Task: estimate the HSE06 result for the (11-20) surface of IrB3 [P63/mmc] (4.4 Å film).
Answer: density of electronic states g(E) within roughly 0.2 eV on either side of the Fermi level 0.256 states/eV per atom